First-principles data

GeSiC2 (P-6m2), +1.5% (0001) biaxial strain, out-of-plane dimension fixed
functional: r²SCAN+rVV10
calculated direct gap Eg,dir: 1.731 eV

aluminium nitride, -2.4% (10-10) biaxial strain, out-of-plane dimension fixed
functional: r²SCAN+D3(BJ)
calculated direct gap Eg,dir: 5.330 eV
measured: unstrained AlN (wurtzite, P63mc): band gap 6.2 eV (298 K)